alpha-SnO (P4/nmm), -1.2% equibiaxial strain in (001) by WC → density of states within about 0.2 eV of the Fermi level 0.058 states/eV per atom
C54 TiSi2 (Fddd), +2% biaxial strain in the (001) plane by DFT-PBE → density of states within about 0.2 eV of the Fermi level 0.371 states/eV per atom, energy relative to the unstrained cell 10.47 meV/atom, mean in-plane stress, positive in tension 5.890 GPa
BaFeCoAs2 (I-4m2), +2.4% biaxial strain in the (100) plane, other dimensions held by DFT-PBE → density of states within about 0.2 eV of the Fermi level 0.595 states/eV per atom, energy relative to the unstrained cell 11.93 meV/atom, mean in-plane stress, positive in tension 3.881 GPa
Ni3Fe (C2/m), (001) biaxial strain, ε_∥ = +1%, ε_⊥ = 0 by revPBE → density of states within about 0.2 eV of the Fermi level 1.278 states/eV per atom, mean Fermi velocity 2.465 10⁵ m/s, spin polarisation near the Fermi level -74.36 %, largest spin moment on one atom 2.886 μB, energy relative to the unstrained cell 2.413 meV/atom, mean in-plane stress, positive in tension 3.739 GPa; vs experiment: unstrained Ni3Fe (Cu3Au type, Pm-3m): ordered moment = 2.97 μB (for Fe, ordered, neutron diffraction)
NbS2 (P42/mnm) by DFT-PBEsol → density of states within about 0.2 eV of the Fermi level 0.522 states/eV per atom
PdPtTe2 (P-3m1), under uniaxial strain of +2.4% in the [1-100] direction, other dimensions fixed by DFT-PBEsol → density of states within about 0.2 eV of the Fermi level 0.530 states/eV per atom, energy relative to the unstrained cell 5.410 meV/atom, uniaxial stress, positive in tension 3.539 GPa
CrMoN2 (P-3m1), -1.5% biaxial strain in the (0001) plane by r2SCAN+SOC (remark: doubtful) → density of states within about 0.2 eV of the Fermi level 0.625 states/eV per atom, mean Fermi velocity 4.761 10⁵ m/s
PtInAl (F-43m), (001) biaxial strain, ε_∥ = +3.6%, ε_⊥ = 0 by DFT (LDA) → density of states within about 0.2 eV of the Fermi level 0.397 states/eV per atom, mean Fermi velocity 10.55 10⁵ m/s, energy relative to the unstrained cell 40.31 meV/atom, mean in-plane stress, positive in tension 8.449 GPa
TaNbC2 (P-6m2), (0001) biaxial strain, ε_∥ = +1.6%, ε_⊥ = 0 by DFT-PBE → density of states within about 0.2 eV of the Fermi level 0.449 states/eV per atom, mean Fermi velocity 6.077 10⁵ m/s, energy relative to the unstrained cell 11.79 meV/atom, mean in-plane stress, positive in tension 8.520 GPa
CoPd3Ge2Si2 (Pm) by DFT (r2SCAN) → density of states within about 0.2 eV of the Fermi level 0.280 states/eV per atom
BaZrAl8 (C2/m), +1.2% [010] uniaxial strain by DFT (r2SCAN) → density of states within about 0.2 eV of the Fermi level 0.346 states/eV per atom, uniaxial stress, positive in tension 0.977 GPa
MnCo7 (P4/mmm), +3% equibiaxial strain in (001) by DFT (LDA) → density of states within about 0.2 eV of the Fermi level 1.515 states/eV per atom, spin polarisation near the Fermi level -54.74 %, largest spin moment on one atom 2.432 μB
γ′-Fe3PdN, with the lattice vectors of Fe3NiN by revPBE → density of states within about 0.2 eV of the Fermi level 0.770 states/eV per atom, spin polarisation near the Fermi level -66.65 %, largest spin moment on one atom 2.591 μB
rock salt LuS (Fm-3m) by DFT (r2SCAN) → density of states within about 0.2 eV of the Fermi level 0.402 states/eV per atom, mean Fermi velocity 9.593 10⁵ m/s
InBi (Fm-3m) by RPBE → density of states within about 0.2 eV of the Fermi level 0.710 states/eV per atom, mean Fermi velocity 10.33 10⁵ m/s
PtCoB2 (P21/m) by DFT (LDA) → density of states within about 0.2 eV of the Fermi level 0.501 states/eV per atom
NiHgF3 (Pm-3m) by AM05+U → density of states within about 0.2 eV of the Fermi level 0.427 states/eV per atom, spin polarisation near the Fermi level 6.80 %, largest spin moment on one atom 1.862 μB
SrCaAl4Si4 (P2/m), -2% equibiaxial strain in (001) by DFT-PBE (remark: doubtful) → density of states within about 0.2 eV of the Fermi level 0.097 states/eV per atom
ZrSnSe2Te2, nanosheet by DFT (LDA) (remark: doubtful) → density of states within about 0.2 eV of the Fermi level 0.253 states/eV per atom
Au4CuIn2Sn (Pmm2), external pressure of 8 GPa by DFT-PBEsol → density of states within about 0.2 eV of the Fermi level 0.311 states/eV per atom
Ni3Ga2Sn2 (Cm), -1% [100] uniaxial strain by DFT-PBE → density of states within about 0.2 eV of the Fermi level 0.481 states/eV per atom, energy relative to the unstrained cell 0.501 meV/atom, uniaxial stress, positive in tension -0.751 GPa
SnMoS4 (Cm), +1.6% [010] uniaxial strain by PBE+D3(BJ) → density of states within about 0.2 eV of the Fermi level 0.312 states/eV per atom, energy relative to the unstrained cell 1.717 meV/atom, uniaxial stress, positive in tension 1.966 GPa
Pt3PdSi4 (Pm) by DFT-PBE → density of states within about 0.2 eV of the Fermi level 0.232 states/eV per atom
K2BiNbO6 (Pm), with the lattice vectors of K2TaNbO6 by DFT-PBEsol → density of states within about 0.2 eV of the Fermi level 0.125 states/eV per atom